First-principles data

| crystal | symmetry | system | method | remark | result |
|---|---|---|---|---|---|
| CaAl2S4 | Cccm | at 300 K | r²SCAN | - | frequency below which heat is carried (50%) 84 cm-1; frequency below which heat is carried (90%) 284 cm-1 |
| Gd2Ti4O11 | C2/c | - | r²SCAN | - | rms displacement along one axis at 0 K (Gd) 0.032 Å; rms displacement along one axis at 0 K (Ti) 0.039 Å; rms displacement along one axis at 0 K (O) 0.056 Å |
| B3 Ba4 N6 Na1 | No. 229 | - | r²SCAN | - | electron Frohlich coupling 2.26; electron polaron binding 102 meV; electron polaron mass 0.72 m_e; hole Frohlich coupling 3.59; hole polaron binding 165 meV; hole polaron mass 2.5 m_e |
| As1 Cl1 Hg3 S4 | No. 186 | - | r²SCAN | without LO-TO splitting | top optical phonon 384 cm⁻¹ |
| Cd2 P3 Sb1 Sn2 | No. 5 | - | r2SCAN + spin-orbit coupling | The undoped crystal's own electrons and holes change the coefficient by 10 μV/K or more up to 10¹⁸ per cm³ at 600 K and up to 10¹⁹ at 900 K, and the second set's often at heavier doping and lower temperature too. Those values, of which some even have their sign reversed, hang on the gap, and on giving electrons and holes the same relaxation time. r2SCAN usually makes a gap too narrow. HSE06 gives these bands a gap of 0.79 eV | undoped Seebeck coefficient with scattering by density of states (300 K) -735 μV/K; undoped Seebeck coefficient with scattering by density of states (600 K) -354 μV/K; undoped Seebeck coefficient with scattering by density of states (900 K) -224 μV/K |
| Ag2GeTe2S | Cmc21 | - | r2SCAN + spin-orbit coupling | The undoped crystal's own electrons and holes change the coefficient by 10 μV/K or more up to 10¹⁸ per cm³ at 300 K, up to 10¹⁹ at 600 K and up to 10²⁰ at 900 K, and the second set's often at heavier doping and lower temperature too. Those values, of which some even have their sign reversed, hang on the gap, and on giving electrons and holes the same relaxation time. r2SCAN usually makes a gap too narrow. HSE06 gives these bands a gap of 0.62 eV | undoped Seebeck coefficient (300 K) -274 μV/K; undoped Seebeck coefficient (600 K) -136 μV/K; undoped Seebeck coefficient (900 K) -55 μV/K |
| anhydrite III (anhydrous calcium sulfate) | No. 180 | free holes | r2SCAN + spin-orbit coupling | - | Seebeck coefficient at 600 K (doping 1e+18 per cm³) 759 μV/K; Seebeck coefficient at 600 K (doping 1e+19 per cm³) 561 μV/K; Seebeck coefficient at 600 K (doping 1e+20 per cm³) 364 μV/K; Seebeck coefficient at 600 K (doping 1e+21 per cm³) 173 μV/K |
| Ba1 Cu1 In1 Se3 | No. 63 | - | r2SCAN+rVV10 | - | rms displacement along one axis at 298 K (Ba) 0.116 Å; rms displacement along one axis at 298 K (Cu) 0.131 Å; rms displacement along one axis at 298 K (In) 0.113 Å; rms displacement along one axis at 298 K (Se) 0.108 Å |